Simulation summary

When a neutral gallium vacancy (site 5 of 5) in orthorhombic ordered GaP0.125As0.875 (Pmm2, #25) (32-atom cell, from the pure elements) is calculated with LDA (remark: doubtful: it includes the strain energy of another functional's geometry), the formation energy is 3.7 eV.
We ran HSE06 on a neutral cadmium vacancy (site 2 of 4) in orthorhombic ordered Cd0.875Zn0.125S (Imm2, #44) (32-atom cell, from the pure elements) (remark: doubtful: it includes the strain energy of another functional's geometry) and found that its formation energy is 3.5 eV.